Bi2InS4Cl (C2/m), (010) surface, 9.7 Å film / SevenNet-l3i5 (machine-learned potential) / surface energy: 0.39 J/m2
Ti5RhCo4(110) surface (P4/mmm), 8.3 Å film / BEEF-vdW (remark: doubtful: it includes the strain energy of another functional's geometry) / surface energy: 1.87 J/m2
ZrSnO4(100) surface (I-4m2), 4.0 Å film / PBEsol / surface energy: 0.89 J/m2
ZrRuNiIn(110) surface (F-43m), 4.5 Å film / HSE06 (remark: doubtful: it includes the strain energy of another functional's geometry) / surface energy: 1.55 J/m2
SrTlO2Br (P21/m), (010) surface, 8.7 Å film / HSE03 (remark: doubtful: it includes the strain energy of another functional's geometry) / surface energy: 0.35 J/m2
Ti6Ga2O(111) surface (Fm-3m), 18.5 Å film / r2SCAN / surface energy: 2.37 J/m2
IrGe4(001) surface (Ccce), 11.4 Å film / vdW-DF3-opt1 (remark: doubtful: it includes the strain energy of another functional's geometry) / surface energy: 1.31 J/m2
Au2Ag7(10-10) surface (P-62m), 20.6 Å film / HSE06 (remark: doubtful: it includes the strain energy of another functional's geometry) / surface energy: 0.76 J/m2
Nb3Pd2(101) surface (I4/mmm), 8.3 Å film / SevenNet-l3i5 (machine-learned potential) / surface energy: 1.81 J/m2
SrO2(010) surface (Immm), 10.9 Å film / PBEsol+D3(BJ) (remark: doubtful: it includes the strain energy of another functional's geometry) / surface energy: 1.08 J/m2
Sc2SnN(11-20) surface (P6_3/mmc), 6.5 Å film / LDA (remark: doubtful: it includes the strain energy of another functional's geometry) / surface energy: 1.73 J/m2
SrGeF(11-20) surface (R-3m), 6.1 Å film / PET-MAD-S 1.6 (machine-learned potential) / surface energy: 0.67 J/m2
Co2Pt2NiAl(110) surface (P4mm), 3.8 Å film / PBEsol / surface energy: 2.28 J/m2
SrLa2Cu6 (P6/mmm), (10-10) surface, 19.1 Å film / BEEF-vdW (remark: doubtful: it includes the strain energy of another functional's geometry) / surface energy: 1.05 J/m2
LaY2ScO6 (Cm), (010) surface, 3.7 Å film / r²SCAN+D3(BJ) / surface energy: 1.22 J/m2
Co2Cu5(100) surface (C2/m), 12.3 Å film / EAM (force field) / surface energy: 1.81 J/m2
Sc6In2N(111) surface (Fm-3m), 5.1 Å film / LDA (remark: doubtful: it includes the strain energy of another functional's geometry) / surface energy: 1.46 J/m2
IrNi2(001) surface (I4/mmm), 5.1 Å film / HSE06 (remark: doubtful: it includes the strain energy of another functional's geometry) / surface energy: 2.29 J/m2
PtSeTe(010) surface (P2_1/m), 5.9 Å film / PET-OMAD-S (machine-learned potential) / surface energy: 0.84 J/m2
Mn2IrAl (F-43m), (110) surface, 8.3 Å film / r2SCAN / surface energy: 1.83 J/m2
Hf4SnGe(101) surface (P4/mcc), 4.2 Å film / SevenNet-0 (machine-learned potential) / surface energy: 1.49 J/m2
RbLiSe(100) surface (P4/nmm), 16.0 Å film / LDA (remark: doubtful: it includes the strain energy of another functional's geometry) / surface energy: 0.45 J/m2
ZrTi2C3 (I4/mmm), (110) surface, 6.7 Å film / PBEsol / surface energy: 1.74 J/m2
CdGaSbSe (R3m), (11-20) surface, 10.8 Å film / HISS+SOC (remark: doubtful: it includes the strain energy of another functional's geometry) / surface energy: 0.46 J/m2